Calculated properties

[r2SCAN + spin-orbit coupling] γ-tellurium dioxide, electrons: S (600 K, doping 1e+18 cm⁻³) = -627 μV/K, S (600 K, doping 1e+19 cm⁻³) = -429 μV/K, S (600 K, doping 1e+20 cm⁻³) = -240 μV/K, S (600 K, doping 1e+21 cm⁻³) = -91 μV/K
[r2SCAN meta-GGA] CuAl₂Cr₃Se₈ (space group R3m), at 600 kelvin: κ_L = 4.1 W m⁻¹ K⁻¹, isotopically pure lattice thermal conductivity = 4.1 W m⁻¹ K⁻¹, lattice thermal conductivity at a crystallite size of 100 nm = 2.5 W m⁻¹ K⁻¹, phonon thermal diffusivity D_ph = 2.1 mm²/s, C_V/V = 1.97 MJ/(m³ K), heat-capacity-weighted anharmonic linewidth (% of frequency) = 2.2
[r2SCAN meta-GGA] Zr5Pb3O (space group P63/mcm) (remark: without LO-TO splitting): maximum zone-center phonon frequency (no LO-TO splitting) = 335 cm-1
[r2SCAN and r2SCAN+rVV10] YAuS2 (space group P63/mmc) (remark: has imaginary modes): largest ω_LO among the polar modes = 400 cm-1
[r2SCAN meta-GGA] SrAgAs (space group P6₃/mmc): √⟨u²⟩ per Cartesian component for Sr at 0 K = 0.045 Å, √⟨u²⟩ per Cartesian component for Ag at 0 K = 0.044 Å, √⟨u²⟩ per Cartesian component for As at 0 K = 0.045 Å
[r2SCAN meta-GGA] NiAs-type cobalt(II) sulfide (space group P6₃/mmc): formation enthalpy = -0.4 eV/atom; vs experimental value: formation enthalpy -80.8 kJ/mol (298 K)
[r2SCAN+U] BaCr₂O₄ (space group Pmmn), at 600 kelvin: frequency ω at which the normalized cumulative κ_L of 100 nm grains reaches 50% = 175 cm-1, frequency ω at which the normalized cumulative κ_L of 100 nm grains reaches 90% = 296 cm-1
[r2SCAN+U] Mg₂MnO₄ (space group Cmmm), at 300 kelvin: frequency ω at which the normalized cumulative κ_L of 100 nm grains reaches 50% = 187 cm-1, frequency ω at which the normalized cumulative κ_L of 100 nm grains reaches 90% = 386 cm-1